DFT results

## Ir3ScB (space group Pm-3m, #221), (110) surface
r²SCAN+rVV10 results
surface energy γ: 2.68 J m-2

## CuAu-ordered GaInSb2 (space group P-4m2, #115), (112) surface
r²SCAN+rVV10 results
ionization energy: 4.71 eV

## TiS5 (space group Cmcm, #63)
r²SCAN+rVV10 results
crystal density: 2.84 g/cm³
formation energy ΔEcp relative to the most competing phases: 103 meV atom⁻¹
atomization energy per atom: 4.05 eV atom⁻¹
density of states at the Fermi level: 0.00 per eV per atom

## PdNb2Te6 (space group C2/m, #12)
vdW-DF-cx results
interlayer sliding barrier: 7.78 meV/Å²
interlayer sliding barrier (at the harder gap if there are two): 7.78 meV/Å²